DFT results

vdW-DF2 predicts that HfZrCoNi (110) in Amm2 (7.6-Å-thick slab) has an electronic density of states near the Fermi level (within about 0.2 eV) of 0.884 states/eV per atom. r2SCAN gives a (0001)-oriented film of Ti3W4 (roughly 13 Å in thickness, a {111} face of the cubic parent, outermost tungsten substituted with rhenium) an electronic density of states near the Fermi level (within about 0.2 eV) of 1.040 states/eV per atom.